Computed values

- a shorted capacitor of polar (Pca21) Hf0.5Zr0.5O2 (001) between Mo(110) electrodes, 8 cation planes thick, ordered alloy, bcc Mo strained to fit the film, abrupt single-domain model, polarization counted from cubic fluorite, with 1/2 O removed and 1/2 F added for each outermost cation at its top interface, polarized toward the top interface, at the interface that the polarization points away from: r2SCAN+rVV10 (remark: not checked against measurements) distance from the film's outermost cations to the electrode's first plane 2.79 Å, buckling of the electrode's first plane 0.27 Å, Bader charge of the nearer half of the electrode 3.09 e/nm², mean Bader charge of the film's outermost O -1.24 e, greatest height of the film's O beyond its outermost cations 1.48 Å